Simulation summary

DFT (PBEsol) run on (101)-oriented alpha-cristobalite SiO2 with 4.9 Q3 Si-OH surface sites per nm², band of the Si-O stretch of OH bonded to Si (mixed with the motion of the slab's own bonds; the higher in wavenumber of 2 such; 2 modes per cell) at the reacting site before the step O-HfCl3* + HCOOH → O-HfCl2(O2CH)* + HCl (earlier: HfCl4 binds at O-H and loses Cl as HCl), cell area 1.6 nm² (remark: not checked against measurements) finished: infrared intensity (per cell, field normal to the surface) = 4.5 km/mol